Simulation summary

| formula | space group | method | largest spin moment on one atom [μB] |
|---|---|---|---|
| barium strontium iron oxide (BaSrFe2O6) | P4/mmm | HSE06 hybrid DFT | 3.735 |